compound, symmetry, case, measured, functional, remark, result
aqueous-phase Si–N bond breaking by HF in silicon nitride modeled by the Si(NH2)3-NHSiH3 cluster, -, "3 further explicit waters, etchant at 1 mol/L, associative path", -, r2SCAN-D4/SMD//B3LYP-D4, "this method missed its lab check; in ωB97M-V/SMD it lies below a neighboring minimum, so is no barrier from that side", "Gibbs energy of the second transition state relative to the separated reactants (H transfer, 25 °C) -8.2 kJ/mol; Gibbs energy of the fourth transition state relative to the separated reactants (Si-N breaks, 25 °C) -11.2 kJ/mol"
"P42/nmc tetragonal ZrO2, Sb on 12.5% of cation sites, compensating O vacancies on 3.12% of O sites", -, "stress-free, one quasi-random Zr28Sb4O62 cell", -, r²SCAN, "not checked against measurements; the tetragonal cell is distorted, and is tetragonal only on average", mean optical permittivity 5.23
zirconium (Zr), "P63/mmc, no. 194", extrinsic SF on (0001), -, LDA on r2SCAN geometries, not checked against measurements, fault energy 229 mJ/m²
AlHBr2(a) → AlHBr(a) + Br(a) on Al3Sc(111)-Al/Sc, -, -, -, r2SCAN+rVV10//rev-vdW-DF2, this method puts whole depositions too far uphill, reaction energy (each species adsorbed separately) -0.31 eV
α-Al2O3, R-3c, "F on O's site next to N on O's site, charge 0, C1 symmetry", -, r²SCAN, -, mean distance from N to 4 Al neighbours (for the defect's N) 1.860 Å; mean distance from F to 2 Al neighbours (for the defect's F) 1.891 Å; net spin moment 0 μB
wet-etch reaction in which aqueous OH⁻ breaks the Si-Si bond of silicon modeled as a SiHF2-SiH3 cluster, -, "3 further explicit waters, etchant at 1 mol/L, associative path", -, LC-ωPBE-D3(BJ)/SMD//B3LYP-D4, this method missed its lab check, "Gibbs energy barrier at 25 °C (largest rise from the reactants or any minimum reached first) 62.8 kJ/mol; log10 of the Eyring rate per bond in s⁻¹ (25 °C, 1 mol/L of etchant) 1.8"
"CaTiO3 in the perovskite structure with 3 La and 3 Al substituting for Ca and Ti, respectively, per 8 f.u.", -, "one quasi-random cell, stress-free, space group P1, pseudocubic axes a ≤ b ≤ c", -, DFT-LDA, "not checked against measurements; the perovskite cell's tilts and polarity may come from its cation order; the cell is polar, so this may be a frozen ferroelectric's response; includes local shifts around the defects", ionic polarization from formal charges 4.0 μC/cm²
"Si nitride Si-N bond cleavage by HF + H3O⁺ (SiF3-NH2 cluster, water as solvent)", -, "3 further explicit waters, etchant at 1 mol/L, its parts already together, an alternative to the lowest path found, associative path", -, LC-ωPBE-D3(BJ)/SMD//B3LYP-D4, this method missed its lab check; ωB97M-V's Si-N barriers are far below those from measured etch rates, Gibbs energy barrier at 25 °C (largest rise from the reactants or any minimum reached first) 85.7 kJ/mol
amorphous HfO2 surface with an OH density of 6.7 nm⁻², -, "reaction C6H11* + H2 → C6H12 + H* at a full inhibitor layer of 3-hexyne (bound by hexyne + H* → C6H11*; 2.5 per nm²), 1.19 nm² cell, gas at 10 Pa", -, transition-state theory on ωB97M-V//r2SCAN+rVV10, r2SCAN+rVV10 missed its lab check on layers' densities and losses; a higher saddle may lie on the way; one patch of a glass that a learned potential made; with estimated vibrations, "log10 of the net rate per site in s⁻¹, ignoring competing reactions (150 °C) -34.6; log10 of the net rate per site in s⁻¹, ignoring competing reactions (250 °C) -27.4; log10 of the net rate per site in s⁻¹, ignoring competing reactions (350 °C) -22.5; log10 of the net rate per site in s⁻¹, ignoring competing reactions (450 °C) -19.0"
reaction MoHCp(CO)3* → MoCp(CO)3* + H* on Mo(110), -, -, -, r2SCAN+rVV10//rev-vdW-DF2, this method puts whole depositions too far uphill, reaction energy (each species adsorbed separately) -1.20 eV
gaseous ethylene (C2H4), -, "C atom (bonded to 2 H and C; one of 2 alike), isolated molecule", -, r2SCAN+rVV10, -, bond length C-H 1.08 Å; bond length C-C 1.32 Å
"Pca2_1 HfO2:Mo with 12.5% Mo and 6.25% charge-compensating vacancies, both on the cation sublattice", -, "stress-free, one quasi-random Hf26Mo4O64 cell, uniform polarization reversal with oxygen crossing the cation planes, through Pbcm", -, r2SCAN+rVV10, not checked against measurements, "switching barrier 130.4 meV per formula unit; energy of the reversed state relative to the start, with the dopants left in place -0.1 meV per formula unit; spontaneous polarization (half the charge switched along c) 78.9 μC/cm²"
CHCHCHCCCH(ads) → CHCHCHCC(ads) + CH(ads) on hexagonal MoSi2(10-11) (Si termination), -, -, -, harmonic transition-state theory on r2SCAN+rVV10//rev-vdW-DF2, the same calculation in rev-vdW-DF2 missed its lab check on barriers, "log10 of the forward rate constant in s⁻¹ (200 °C) -2.4; log10 of the forward rate constant in s⁻¹ (300 °C) 0.3; log10 of the forward rate constant in s⁻¹ (400 °C) 2.3; log10 of the backward rate constant in s⁻¹ (300 °C, per site at unit coverages) -3.4"
"hydroxylated ZrO2 (monoclinic) (-111), 4.5 bridging OH/nm^2", -, "reaction O-Hf(NEtMe)3* + H2O → O-Hf(NEtMe)2(OH)* + HNEtMe (co-reactant's ligand exchange; following O-H* + Hf(NEtMe)4 → O-Hf(NEtMe)3* + HNEtMe; the grafted Hf is bonded to two O of the surface), 1.33 nm² cell", -, rev-vdW-DF2//r2SCAN+rVV10, not checked against measurements, "adsorption energy before reaction (negative if bound) -1.14 eV; reaction energy (from the separated reactants to the separated products) -0.70 eV; reaction energy (from the separated reactants to the separated products, at the best site found) -0.83 eV; reaction energy (from the separated reactants to the adsorbed products, before desorption) -0.73 eV; desorption energy of the gaseous product 0.03 eV"
the Σ37 (750)[001] symmetric tilt grain boundary in bcc W, -, -, -, PBEsol with spin–orbit coupling + Landauer transport, the same calculation in r2SCAN missed its lab check, specific resistance 1.35 fΩ m²; mean electron reflection probability 51.1 %; Landauer conductance per area 0.3776 ×10¹⁵ S/m²
vanadium disilicide (VSi2), "P6222, no. 180", "(10-13) surface, outer planes as cut: Si2/Si/V2/Si at depths of 0.0/0.3/0.6/1.0 Å", VSi2 (P6222): work function = 3.2 eV (298 K), RPBE//rev-vdW-DF2, not checked against measurements, work function 4.7 eV